Simulation summary

gallium nitride, vacancy-Al pair (Va<sub>Ga</sub>–Al<sub>Ga</sub>), charge -1, spin 1, about C1 symmetry, nucleus: Ga with 4 N at 1.92 to 1.95 Å, 1.93 Å from the atom with the most spin
functional: HSE
remark: the isotropic part lacks core polarization
smallest-magnitude principal value of the ⁶⁹Ga hyperfine tensor: -45.0 MHz
⁶⁹Ga A-tensor eigenvalue of intermediate magnitude: -48.7 MHz
largest-magnitude principal value of the ⁶⁹Ga hyperfine tensor: -50.2 MHz

InGaZnO4 (P2/m), Zn on Ga's site next to Zn on Ga's site, Ga and Zn ordered in rows, charge 0, spin 1, about C2h symmetry, nucleus: Ga with 5 O at 1.86 to 2.20 Å, 3.8 Å from the atom with the most spin, mean of 4 alike
functional: HSE
remark: the isotropic part lacks core polarization
smallest-magnitude principal value of the ⁶⁹Ga hyperfine tensor: -2.62 MHz
⁶⁹Ga A-tensor eigenvalue of intermediate magnitude: -3.05 MHz
largest-magnitude principal value of the ⁶⁹Ga hyperfine tensor: -3.45 MHz